DFT results

ZrPdZn2 (P21/m) | r2SCAN | mean Bader basin volume (Zr): 15.4 Å³ | mean Bader basin volume (Pd): 20.3 Å³ | mean Bader basin volume (Zn): 15.0 Å³
AlAu2La (Pnma) | r2SCAN | mean Bader basin volume (La): 21.8 Å³ | mean Bader basin volume (Au): 27.6 Å³ | mean Bader basin volume (Al): 10.0 Å³
Mn2Co4GaAl (P4/mmm) | r2SCAN | mean Bader basin volume (Mn): 10.4 Å³ | mean Bader basin volume (Co): 13.4 Å³ | mean Bader basin volume (Ga): 11.6 Å³ | mean Bader basin volume (Al): 5.3 Å³
Au5Pd5Sr2 (Pmmm) | r2SCAN | mean Bader basin volume (Sr): 18.4 Å³ | mean Bader basin volume (Pd): 19.5 Å³ | mean Bader basin volume (Au): 21.0 Å³
Ni3OF5 (Pm) | r2SCAN+U | mean Bader basin volume (Ni): 8.6 Å³ | mean Bader basin volume (O): 12.5 Å³ | mean Bader basin volume (F): 12.2 Å³
ordered Y2Sn0.5Ge0.5Te (I-4m2) | r2SCAN+rVV10 | mean Bader basin volume (Y): 17.0 Å³ | mean Bader basin volume (Sn): 41.8 Å³ | mean Bader basin volume (Ge): 38.1 Å³ | mean Bader basin volume (Te): 40.2 Å³
Zn11FeLa (C2/m) | r2SCAN | mean Bader basin volume (La): 21.7 Å³ | mean Bader basin volume (Fe): 13.7 Å³ | mean Bader basin volume (Zn): 15.2 Å³
CoTlBr4 (P-1) | r2SCAN+U+rVV10 | mean Bader basin volume (Tl): 25.9 Å³ | mean Bader basin volume (Co): 14.5 Å³ | mean Bader basin volume (Br): 38.4 Å³